Calculated properties

We ran PBEsol ΔSCF on r2SCAN+rVV10 geometries on a C atom (in C6H18N3Sn; bonded to 3 H and N; C-N 1.45 Å) of the adsorbed product of the step Sn(NMe2)4 → Sn(NMe2)3* + NMe2* on HfO2(-111) (monoclinic, clean surface) (coverage = 0.76/nm2) (remark: its lab check passed, but had no case like this; the product may have lower forms) and found that its E_B(C 1s) (adsorbate-free surface E_vac = 0, calibrated to one experimental line) is 290.65 eV.
We ran HSE06 ΔSCF on r2SCAN+rVV10 geometries on a C atom (in C3H9Si; bonded to 3 H and Si; C-Si 1.88 Å) of reacted SiMe3Cl (split into C3H9Si (on O) and Cl (on Y)) on hydroxylated bixbyite Y2O3(111), with 3.1 bridging OH per nm² (coverage 0.52 per nm²) (remark: its lab check passed, but had no case like this; other products may be lower) and found that its E_B(C 1s) (adsorbate-free surface E_vac = 0, calibrated to one experimental line) is 288.67 eV.
We ran r2SCAN ΔSCF on r2SCAN+rVV10 geometries on a C atom (bonded to H and 2 C; one of 3 alike) of intact adsorbed pyridine on bare zinc-blende ZnS(110) (coverage 0.82 per nm²) (remark: its lab check passed, but had no case like this; less sure, as electrons probably drifted into a level that the hole pulls down) and found that its E_B(C 1s) (adsorbate-free surface E_vac = 0, calibrated to one experimental line) is 290.81 eV.
When a C atom (in a molecule with no bond to the surface; bonded to N and 2 C; C-N 1.37 Å, C-C 1.40 to 1.41 Å) of intact adsorbed benzotriazole on β-Si3N4(0001) with 6.0 NH2 and 6.0 NH per nm² (coverage 0.67 per nm²) is calculated with PBEsol ΔSCF on r2SCAN+rVV10 geometries (remark: its lab check passed, but had no case like this), the E_B(C 1s) (adsorbate-free surface E_vac = 0, calibrated to one experimental line) is 289.68 eV.
We ran PBEsol ΔSCF on r2SCAN+rVV10 geometries on a C atom (in C9H15Pt; bonded to 3 H and Pt; 5.1 Å above the adsorbate-free surface's top heavy atom) of the adsorbed product of the step Pt(MeCp)Me3 → C9H15Pt* + H* (Pt(MeCp)Me3 dissociates at a C-H bond of the ring's methyl) on Pt(111)-(2×2) with 0.25 ML of O in fcc sites (coverage = 0.94/nm2) (remark: its lab check passed, but had no case like this; the program warned about the relaxation's electronic state; the product may have lower forms; a charge-transfer final state, so the main line may lie higher) and found that its E_B(C 1s) (E_F = 0, calibrated to one experimental line) is 283.88 eV.
We ran r2SCAN ΔSCF on r2SCAN+rVV10 geometries on a C atom (bonded to 3 H and C) of intact adsorbed Si(nPr)(OMe)3 on bare Mo(110) slab (coverage = 0.65/nm2) (remark: its lab check passed, but had no case like this; at best metastable, as a reacted form is lower; a charge-transfer final state, so the main line may lie higher) and found that its E_B(C 1s) (E_F = 0, calibrated to one experimental line) is 286.61 eV.
When a C atom (in C5O5W; bonded to O and W; one of 2 alike) of reacted W(CO)6 (split into C5O5W (on Pd) and CO (on Pd)) on bare Pd(111) (coverage 0.95 per nm²) is calculated with RPBE ΔSCF on r2SCAN+rVV10 geometries (remark: its lab check passed, but had no case like this; other products may be lower), the E_B(C 1s) (E_F = 0, calibrated to one experimental line) is 285.47 eV.
When a C atom (in C12H10Co2O6; bonded to O and Co; one of 5 alike) of reacted dicobalt hexacarbonyl tert-butylacetylene (rearranged) on ZrO2(-111) (monoclinic, clean surface) (coverage = 0.75/nm2) is calculated with PBEsol ΔSCF on r2SCAN+rVV10 geometries (remark: its lab check passed, but had no case like this; other products may be lower; less sure, as electrons probably drifted into a level that the hole pulls down), the E_B(C 1s) (adsorbate-free surface E_vac = 0, calibrated to one experimental line) is 292.91 eV.
When a C atom (in C6H18N3Zr; bonded to 3 H and N; one of 6 alike) of the adsorbed product of the step O-H* + Zr(NMe2)4 → O-Zr(NMe2)3* + HNMe2 on hydroxylated wurtzite ZnO(10-10), with 3.0 terminal OH, 3.0 bridging OH and 3.0 H2O per nm² (coverage 0.75 per nm²) is calculated with HSE06 ΔSCF on r2SCAN+rVV10 geometries (remark: its lab check passed, but had no case like this; the product may have lower forms), the E_B(C 1s) (adsorbate-free surface E_vac = 0, calibrated to one experimental line) is 290.04 eV.
When a surface C atom (bonded to H and 3 C; 0.1 Å above the adsorbate-free surface's top heavy atom) beside reacted EtSH (split into C2H5S (on C) and H (on C)) on bare diamond(100) with an (2×1) reconstruction of symmetric dimers (coverage = 0.99/nm2) is calculated with HSE06 ΔSCF on r2SCAN+rVV10 geometries (remark: its lab check passed, but had no case like this; other products may be lower), the E_B(C 1s) (adsorbate-free surface E_vac = 0, calibrated to one experimental line) is 290.52 eV and the C 1s BE shift from the substrate signal is -0.48 eV.
When a C atom (in C9H24N3Ti; bonded to 3 H and N; C-N 1.44 Å) of reacted Ti(NEtMe)4 (split into C9H24N3Ti (on Si and Ti) and C3H8N (on Ti)) on bare TiSi2 (001) substrate (C54 phase) (coverage = 0.64/nm2) is calculated with PBEsol ΔSCF on r2SCAN+rVV10 geometries (remark: its lab check passed, but had no case like this; the thin slab distorts; the surface is metastable, as it has a lower form; other products may be lower), the E_B(C 1s) (E_F = 0, calibrated to one experimental line) is 285.71 eV.
When a surface C atom (bonded to 3 H, and to S of the adsorbate; 0.8 Å above the adsorbate-free surface's top heavy atom) beside reacted EtSH (split into C3H8S (with CH3 from the slab, with no bond to the surface) and H (on O)) on α-cristobalite SiO2(101) with 4.9 OCH3 per nm² (coverage 0.61 per nm²) is calculated with HSE06 ΔSCF on r2SCAN+rVV10 geometries (remark: its lab check passed, but had no case like this; other products may be lower), the E_B(C 1s) (adsorbate-free surface E_vac = 0, calibrated to one experimental line) is 290.16 eV.
We ran RPBE ΔSCF on r2SCAN+rVV10 geometries on a C atom (bonded to F, and to N and 2 Ti of the surface) of intact adsorbed CF on bare TiN(100) (coverage 0.86 per nm²) (remark: its lab check passed, but had no case like this; at best metastable, as a reacted form is lower) and found that its E_B(C 1s) (E_F = 0, calibrated to one experimental line) is 284.92 eV.
When a C atom (in C2H5; bonded to 2 H and C, and to Ag of the surface) of the adsorbed product of the step ZnEt2 → ZnEt* + Et* on bare Ag(111) (coverage 0.87 per nm²) is calculated with RPBE ΔSCF on r2SCAN+rVV10 geometries (remark: its lab check passed, but had no case like this; the product may have lower forms), the E_B(C 1s) (E_F = 0, calibrated to one experimental line) is 282.80 eV.
We ran PBEsol ΔSCF on r2SCAN+rVV10 geometries on a C atom (in C2H6InO3; bonded to 2 H, O and In) of the adsorbed product of the step O-InMe2* + O3 → O-InMe(CH2-OOOH)* (earlier: InMe3 binds at O-H and loses Me as CH4) on hydroxylated bixbyite In2O3(111), with 3.4 bridging OH per nm² (coverage 0.56 per nm²) (remark: its lab check passed, but had no case like this; the product may have lower forms) and found that its E_B(C 1s) (adsorbate-free surface E_vac = 0, calibrated to one experimental line) is 289.89 eV.
When a C atom (in C2H5Zn; bonded to 2 H, C and Zn) of the adsorbed product of the step ZnEt2 → ZnEt* + Et* on bare Ni(111) slab (coverage = 1.20/nm2) is calculated with PBEsol ΔSCF on r2SCAN+rVV10 geometries (remark: its lab check passed, but had no case like this; the product may have lower forms), the E_B(C 1s) (E_F = 0, calibrated to one experimental line) is 283.21 eV.